Calculated properties

polar o-phase (Pca21) HfO2 (001) film with 12 layers of metal ions and vacuum on both sides, polarization along c, 1 OH⁻ adsorbed on the positive surface and 1 H⁺ on the negative surface per 26 Å² cell
functional: r2SCAN+rVV10
remark: not checked against measurements
deviation of the cation interplanar spacing d_1,2 from its bulk value (planes indexed from the surface with positive polarization charge): -4.0 %
deviation of the cation interplanar spacing d_2,3 from its bulk value (planes indexed from the surface with positive polarization charge): -0.6 %
deviation of the cation interplanar spacing d_3,4 from its bulk value (planes indexed from the surface with positive polarization charge): -0.5 %
deviation of the cation interplanar spacing d_4,5 from its bulk value (planes indexed from the surface with positive polarization charge): -0.3 %
deviation of the cation interplanar spacing d_5,6 from its bulk value (planes indexed from the surface with positive polarization charge): -0.3 %
deviation of the cation interplanar spacing d_6,7 from its bulk value (planes indexed from the surface with positive polarization charge): -0.3 %